Computed values

When CaCN2 (R-3m) is measured, the density is 2.29 g/cm³ (trigonal, 293 K). We ran PBE on CaCN2 (R-3m, rhombohedral) and found that its density is 2.24 g/cm³, its energy above competing phases is -405 meV/atom and its cohesive energy is 5.96 eV/atom.
When InCrO2 (R-3m, rhombohedral) is calculated with r2SCAN+U, the computed band gap is 0.00 eV.
We ran r2SCAN+rVV10 on Zr2Se3Br (P-3m1, trigonal) and found that its volume is 25.4 Å³ per atom.
When Cu2ZnGeTe4 (I-42m, tetragonal) is calculated with r2SCAN+rVV10, the net magnetic moment is 0.00 μB per atom.
We ran r²SCAN on Eu2ZnN2 (I4/mmm, tetragonal) and found that its net magnetic moment is 2.79 μB per atom.
When KNbWO6 (P2, monoclinic) is calculated with r²SCAN, the formation energy is -2.60 eV per atom.
When CH3B3O3 (C2) is calculated with PBE, the net magnetic moment is 0.00 μB per atom.
When CaMgScF7 (Imma, orthorhombic) is calculated with r²SCAN, the density is 2.85 g/cm³ and the cohesive energy is 5.44 eV/atom.
In experiments on ScB2 (P6/mmm), the density is 3.67 g/cm³ (hexagonal). We ran PBE on AlB2-type ScB2 and found that its density is 3.67 g/cm³, its energy above competing phases is -448 meV/atom, its cohesive energy is 6.38 eV/atom and its states at Fermi level is 0.32 per eV per atom.
When RbGa3S5 (I212121) is calculated with PBE, the computed least direct gap is 1.93 eV.
When ThCoGeH2 (P-6m2, hexagonal) is calculated with r2SCAN+rVV10, the net magnetic moment is 0.00 μB per atom.
We ran r2SCAN+rVV10 on TlMn2CrO6 (Cmcm, orthorhombic) and found that its density is 5.52 g/cm³, its energy above competing phases is 8 meV/atom and its cohesive energy is 5.01 eV/atom.
We ran r²SCAN on YMg2Co2 (Cmcm, orthorhombic) and found that its net magnetic moment is 0.00 μB per atom.
We ran r²SCAN on Fe3O4F (Cc, monoclinic) and found that its net magnetic moment is 0.00 μB per atom.
When NaLiZnO2 (P3m1, trigonal) is calculated with r²SCAN, the density is 3.95 g/cm³, the energy above competing phases is -11 meV/atom and the cohesive energy is 3.68 eV/atom.
We ran r²SCAN on La3Ga (P63/mmc, hexagonal) and found that its volume is 30.0 Å³ per atom.